Computed values

Task: estimate the r2SCAN+rVV10 result for C26H16N8O2 (space group P-1, #2).
Answer: mean Bader basin volume (C) 9.6 Å³, mean Bader basin volume (H) 5.6 Å³, mean Bader basin volume (O) 17.6 Å³ and mean Bader basin volume (N) 18.1 Å³

Task: estimate the DFT (r2SCAN) result for NbCuZn (space group I4mm, #107).
Answer: electrons per atom (filled shells, Nb 4d) 4.6, band centre from the Fermi level (filled shells, Nb 4d) -1.95 eV, electrons per atom (filled shells, Cu 3d) 9.7, band centre from the Fermi level (filled shells, Cu 3d) -3.24 eV, electrons per atom (filled shells, Zn 3d) 9.9 and band centre from the Fermi level (filled shells, Zn 3d) -7.34 eV